DFT results

When a thin (101)-oriented layer of Pd3ScCa2 (roughly 10 angstroms thick, using the ordered phase's crystallographic axes, outermost calcium atoms replaced by strontium) is calculated with HSE, the calculated band gap is 0.00 eV.
We ran HSE on Co substituting for Zr in ZrGeO4 (I41/a) (25% Co) and found that its calculated widest gap near the Fermi level is 3.056 eV, its calculated gap between filled and empty levels is 1.631 eV, its net spin moment of the cell is 5 μB and its largest spin moment on one atom is 3.362 μB.